Computed values

r2SCAN+rVV10 gives a surface Si atom (bonded to 2 O and C, and to C of the adsorbate; 1.8 Å below the adsorbate-free surface's top heavy atom) beside reacted GaMe3 (split into C2H6Ga (on O) and CH3 (on Si)) on a-SiO₂ (4.1 Si-CH₃/nm²) (surface coverage 0.69 nm⁻²) (remark: one small patch, and a learned potential made the glass; other products may be lower) a smallest bonded Si–O distance of 1.64 Å, a longest Si–O bond of 1.66 Å, a silicon–carbon bond length of 1.86 Å and a surface–adsorbate Si–C bond length of 1.86 Å.